First-principles data

* NiPt5 in Cmmm, (110) facet: DFT-r2SCAN surface energy 2.1 J/m2
* Ba12Ga3O4 in Im-3: r²SCAN+rVV10 density 5.03 g/cm³, energy above competing phases 23 meV/atom, cohesive energy 3.83 eV/atom, states at Fermi level 0.44 per eV per atom
* BaZn2O3 in Immm: r²SCAN+rVV10 density-of-states mass of the electrons 0.33 mₑ, density-of-states mass of the holes 2.89 mₑ, electrons' least distance to the next band, among the states near their edge 2.02 eV, electron mass in the lightest direction 0.31 mₑ, electron mass in the heaviest direction 0.39 mₑ, distance from the electrons' edge to the other spin's 0.00 eV
* LiLa2S3 in C2/m: DFT-r2SCAN net magnetic moment 0.0 μB/atom
* LaMgPd in P-62m: DFT-r2SCAN volume 24 Å³/atom
* AlGePo in R-3m: DFT-r2SCAN net magnetic moment 0.0 μB/atom
* As4Se2S3 in C2/c: r²SCAN+D4 exfoliation energy 17.0 meV/Å², exfoliation energy without the dispersion term 6.95 meV/Å²
* PdRhO2 in R-3m: DFT-r2SCAN volume 12 Å³/atom
* dizirconium silicide in I4/mcm: the RPA on formation and cohesion (on r²SCAN's orbitals) cohesive energy by the RPA 6.25 eV per atom
* digallium pentatelluride in I4/m: DFT-r2SCAN electronic permittivity by r2SCAN 13.10
* Sc4RhCu3 in Pmmm: DFT-r2SCAN bulk modulus 107 GPa
* Au2Ga2Sn in P63/mmc, (0001) facet: DFT-r2SCAN surface energy 0.8 J/m2
* Zr4GaN2 in Cmcm, (130) facet: DFT-r2SCAN adsorption energy of whole H2O in r2SCAN -0.89 eV
* AuSbTe in C2/c: DFT-r2SCAN bulk modulus 26 GPa
* Ag2ZnSnTe4 in I-4: HSE06+D3 calculated band gap 1.0 eV
* Ni8ZnSi2 in Immm: DFT-r2SCAN bulk modulus 204 GPa